First-principles data

α-cristobalite SiO2(101) with 4.9 single silanols per nm², band of the O-H stretch of weakly hydrogen-bonded OH bonded to Ga and Si (one mode per cell) at the reacting site before the step Ga-O-H* + HfCl4 → Ga-O-HfCl3* + HCl (earlier: GaMe3 binds at O-H and loses Me as CH4, then H2O replaces the grafted group's Me with OH, releasing CH4 (twice)), 1.6 nm² cell by r²SCAN+rVV10 (remark: such values missed their lab check in r2SCAN+rVV10; rough for a hydrogen-bonded group) -> Morse-estimated fundamental ν01 3453 1/cm